First-principles data

Task: estimate the B2GP-PLYP-D3(BJ)//ωB97X-D3(BJ) result for the gas-phase dissociative ionization e⁻ + AlHMe → AlMe⁺ + H + 2 e⁻ (remark: not checked against measurements).
Answer: thermochemical threshold at 0 K 9.61 eV

Q: What does ωB97M-V//ωB97X-D3(BJ) give for the gas-phase electron–AsOCl2 collision process yielding the AsOCl⁺ fragment ion, a neutral Cl atom and 2 free electrons (remark: not checked against measurements)?
A: The thermochemical threshold at 0 K is 11.91 eV.

Q: What does PBE0-D3(BJ)//ωB97X-D3(BJ) give for the gas-phase dissociative electron attachment e⁻ + AlMe2(CF3) → AlMe2⁻ + CF3 (remark: not checked against measurements)?
A: The thermochemical threshold at 0 K is 2.54 eV.

Q: What does ωB97M-V//ωB97X-D3(BJ) give for the gas-phase ion-pair formation e⁻ + TiF4(PH3) → TiF4⁻ + PH3⁺ + e⁻ (remark: not checked against measurements)?
A: The thermochemical threshold at 0 K is 8.26 eV.

Q: What does ωB97M-V//ωB97X-D3(BJ) give for the gas-phase dissociative ionization e⁻ + WCl5(SMe2) → WCl5 + Me2S⁺ + 2 e⁻ (remark: not checked against measurements)?
A: The thermochemical threshold at 0 K is 9.53 eV.

Task: estimate the ωB97M-V//ωB97X-D3(BJ) result for the gas-phase electron–CH2Cl collision process yielding the CHCl⁺ fragment ion, a neutral H atom and 2 free electrons (remark: not checked against measurements).
Answer: thermochemical threshold at 0 K 13.44 eV

Task: estimate the CCSD(T)//ωB97X-D3(BJ) result for the gas-phase dissociative ionization e⁻ + AsOF3 → AsOF2 + F⁺ + 2 e⁻ (remark: not checked against measurements).
Answer: thermochemical threshold at 0 K 21.93 eV

Task: estimate the ωB97M-V//ωB97X-D3(BJ) result for the gas-phase ion-pair formation e⁻ + VOF2 → VOF⁺ + F⁻ + e⁻ (remark: not checked against measurements).
Answer: thermochemical threshold at 0 K 10.99 eV

Task: estimate the PBE0-D3(BJ)//ωB97X-D3(BJ) result for the gas-phase dissociative ionization e⁻ + Mo(NtBu)(OH)2 → Mo(NtBu)(OH)⁺ + OH + 2 e⁻ (remark: not checked against measurements; a ground state's spin is unsure).
Answer: thermochemical threshold at 0 K 10.96 eV

Task: estimate the B2GP-PLYP-D3(BJ)//ωB97X-D3(BJ) result for the gas-phase dissociative electron attachment e⁻ + SbEtCl2 → SbEtCl + Cl⁻ (remark: not checked against measurements).
Answer: thermochemical threshold at 0 K -0.07 eV

Q: What does CCSD(T)//ωB97X-D3(BJ) give for the gas-phase dissociative ionization e⁻ + ZrMe(OMe) → Zr(OMe)⁺ + CH3 + 2 e⁻ (remark: not checked against measurements; a ground state's spin is unsure)?
A: The thermochemical threshold at 0 K is 8.74 eV.

Task: estimate the B2GP-PLYP-D3(BJ)//ωB97X-D3(BJ) result for AsO⁻ formation by electron attachment to gas-phase AsOI with loss of a neutral iodine atom (remark: not checked against measurements).
Answer: thermochemical threshold at 0 K 0.93 eV

Q: What does ωB97M-V//ωB97X-D3(BJ) give for dissociative ionization of gaseous SiCl2I into SiClI + Cl⁺ + 2 e⁻ by electron impact (remark: not checked against measurements)?
A: The thermochemical threshold at 0 K is 15.79 eV.

Task: estimate the ωB97M-V//ωB97X-D3(BJ) result for the loss of O⁻ from PO2F on gas-phase electron attachment to leave neutral POF (remark: not checked against measurements).
Answer: thermochemical threshold at 0 K 3.11 eV

Q: What does r2SCAN-D4//ωB97X-D3(BJ) give for the gas-phase electron–NbF2Cl3 collision process yielding the NbFCl3⁺ fragment ion, a neutral F atom and 2 free electrons (remark: not checked against measurements)?
A: The thermochemical threshold at 0 K is 12.68 eV.

Task: estimate the B2GP-PLYP-D3(BJ)//ωB97X-D3(BJ) result for the gas-phase dissociative electron attachment e⁻ + Ti(NCO)(OMe)3 → Ti(OMe)3⁻ + NCO (remark: not checked against measurements).
Answer: thermochemical threshold at 0 K 4.66 eV